Simulation summary

Task: estimate the PBE result for MgCuPBr (P4/mmm) (on the lattice of MgCuAsBr).
Answer: average distance from each atom to its closest neighbor 2.639 Å and mean distance between the phosphorus site and the 6 closest atoms 2.721 Å

Q: What does r2SCAN give for a sheet of V2S3Se (+4% biaxial strain in its plane)?
A: The average distance from each atom to its closest neighbor is 2.420 Å, the vertical height h between the lowest and highest atoms is 3.066 Å, the shortest center-to-vertex distance in the V coordination polyhedron is 2.393 Å and the first-shell V bond distance (max.) is 2.541 Å.

Task: estimate the PBEsol result for a two-dimensional (2D) nanosheet of SnPbO2 (uniaxial ε = +0.75% along the shortest lattice translation).
Answer: average distance from each atom to its closest neighbor 2.251 Å, vertical height h between the lowest and highest atoms 2.383 Å, shortest center-to-vertex distance in the O coordination polyhedron 2.235 Å, first-shell O bond distance (max.) 2.297 Å and transverse in-plane strain ε_trans -0.762 %

Q: What does PBE give for a sheet of InS?
A: The average distance from each atom to its closest neighbor is 2.551 Å, the vertical height h between the lowest and highest atoms is 5.183 Å, the cell parameter a is 3.919 Å and the mean distance between the sulfur site and the 3 closest atoms is 2.551 Å.